Calculations on P(NCO)₂⁻ formation through loss of neutral NCO in DEA to gaseous P(NCO)₃ with r²SCAN-D4//ωB97X-D3(BJ) (remark: not checked against measurements) yield a thermochemical onset at 0 K of 1.90 eV.

With HISS, we obtain for As on N's site in β-Si3N4 (P63/m) (on the N site with 3 Si neighbours at a mean 1.73 Å, net spin 0 μB at charge +2 and 1 μB at charge +1) (remark: one charge is never the lowest (negative U)) a mass-weighted lattice relaxation ΔQ between the +2 and +1 charge states of 4.43 amu^½ Å and a max. atomic displacement, +2/+1 of 0.46 angstrom.

Calculations on TiCl₂* dissociation to TiCl* and Cl* on C54-phase TiSi₂(131) with mixed Si/Ti termination (indexed with a < b < c) with harmonic transition-state theory on rev-vdW-DF2 (remark: this method missed its lab check on barriers; the saddle has no imaginary mode on a rigid slab) yield a log10(k_f/s⁻¹) at 200 °C of 0.5, a log10(k_f/s⁻¹) at 300 °C of 2.7, a log10(k_f/s⁻¹) at 400 °C of 4.2 and a log10 k_b (s⁻¹ per site, unit coverages) at 300 °C of 9.6.

Calculations on an As-on-Ga antisite defect in GaAs (most stable geometry for each charge state) with HSE yield a trace of the relaxation volume tensor for q = +1, E_F at the VBM of 8.2 Å³, a relaxation volume ΔV_rel of the +1 charge state, Fermi energy at the conduction band edge of 26.9 Å³, a strain derivative of the defect formation energy, dE_f/dε, for biaxial tension in the (001) plane, q = +1, E_F at the VBM of -42 meV/% and a formation energy change per unit tensile strain under [110] uniaxial stress, q = +1, E_F at the valence band maximum of -21 meV/%.

With HSE, we obtain for a native N interstitial in GaN (charge +2, spin 1/2, about C1 symmetry, nucleus: N with 4 Ga at 1.88 to 1.96 Å, 3.69 Å from the atom with the most spin) a spin-up minus spin-down p occupation in the atom's PAW sphere of 0.017 electrons.

With scalar-relativistic r²SCAN, we obtain for the Zr + Cd system (two neutral atoms in free space) (lowest state found, E_int/V_nn, with V_nn the nuclear repulsion energy) (remark: not checked against measurements; r2SCAN's free Zr atom has a configuration that isn't the lowest in CCSD(T)) a screening function Φ(R = 1.8 Å) of 0.000604, a screening function Φ(R = 2 Å) of 0.000298, a screening function Φ(R = 2.2 Å) of 0.000123, a screening function Φ(R = 2.4 Å) of 2.39e-05, a screening function Φ(R = 2.6 Å) of -2.88e-05 and a screening function Φ(R = 2.8 Å) of -5.33e-05.

Calculations on the [MoF₅(H₂O)]²⁻ anion in water (spin-3/2 octahedral complex) with B3LYP-D4/C-PCM with no outer waters yield a length of the shortest Mo–F bond of 2.039 angstrom, a maximum bond length r_max(Mo–F) of 2.068 angstrom and a Mo–OH₂ distance of 2.247 angstrom.

With r²SCAN+rVV10//rev-vdW-DF2, we obtain for N₂ bound to the (001) face of β-Mo₂N terminated by both molybdenum and nitrogen (remark: the same calculation in rev-vdW-DF2 missed its lab check) an adsorption energy E_ads (negative = bound) of -1.52 eV and a formation energy relative to NH₃(g) and H₂(g) of 0.47 eV.

Calculations on F on O's site in amorphous InGaZnO4 of low density (5.24 g/cm³) (at an O site originally bonded to Zn at 1.99 Å, Zn at 2.00 Å, In at 2.05 Å, In at 2.16 Å) with DD-PBE0 (remark: a learned potential made the glass; not checked against measurements; one site in one model) yield an O-vacancy filling reaction energy vs. ½F₂ (q_empty = 0, q_filled = +1, E_F at CBM, favorable below zero) of -3.34 eV and an O-vacancy filling reaction energy vs. ½F₂ (q_empty = +2, q_filled = +1, E_F at CBM, favorable below zero) of -4.89 eV.

Calculations on the reactant complex of the gas-phase oxidative addition Ni(PF3)3 + H2O → NiH(OH)(PF3)3 (singlet) with ωB97M-V//ωB97X-D3(BJ) (remark: not checked against measurements) yield a H − H(separated reactants) at 298 K of -48.5 kJ/mol.

Calculations on a C atom (bonded to 2 H, C and Zn, and to Al of the surface; C-C 1.54 Å, C-Zn 2.18 Å, C-surface Al 2.13 Å) of intact adsorbed ZnEt2 on bare, unpassivated (0001) surface of the α polymorph of Al₂O₃ (at a coverage of 0.73/nm²) with PBEsol ΔSCF on r²SCAN+rVV10 geometries (remark: not checked against measurements; at best metastable, as a reacted form is lower) yield a core-level C 1s binding-energy shift (relative to C bonded to 2 H, C and Zn in gaseous ZnEt2) of 0.19 eV.

Calculations on a free-standing (100) film of 4 cation layers cut from non-polar orthorhombic (Pbcn) HfO2 (indexed on a 4.9 × 5.7 × 5.2 Å cell, bare) with HSE06 on r²SCAN+rVV10 geometries (remark: not checked against measurements; the k-mesh can miss a band edge) yield an electron affinity measured from the bulk E_C to the mean of the two surface vacuum levels of 2.41 eV.

Calculations on the reaction MoOCl₄* + Al* → MoOCl₃* + AlCl* on the Mo(321) surface with rev-vdW-DF2 (remark: this method missed its lab check; the path may rise further; only an estimate, as no saddle converged; further bonds break past the saddle) yield a reaction barrier referenced to the separately adsorbed reactants of 0.26 eV.

Calculations on Sc₅Re₂C₇ (Cmmm) (r²SCAN geometry, c < a < b setting) with GGA-PBEsol yield a (ρ₀λ)_a, constant mean free path of 17.6 ×10⁻¹⁶ Ω m², a b-axis ρ₀λ figure of merit in the constant-mean-free-path approximation of 139 ×10⁻¹⁶ Ω m², a resistivity–mean free path product for transport along c, constant-λ approximation of 24.9 ×10⁻¹⁶ Ω m² and a ρλ (constant λ, from direction-averaged σ) of 28.8 ×10⁻¹⁶ Ω m².

Calculations on Li₂AuSn₂ (I4₁/amd) (crystal structure from r2SCAN) with r²SCAN+SOC + Boltzmann transport with a constant mean free path (remark: the same calculation in r2SCAN missed its lab check) yield an apparent carrier density 1/(e·abs(⟨R_H⟩)) at 295 K of 1.25 ×10²² cm⁻³ and a Hall mobility μ_H at 295 K per nanometer of mean free path of 2.43 cm2/V·s.

With ωB97M-V//ωB97X-D3(BJ), we obtain for the gas-phase dissociation SnMe3(OPh)⁺ → SnMe2(OPh) + CH3⁺ (remark: not checked against measurements) a dissociation energy D_0 of 5.40 eV.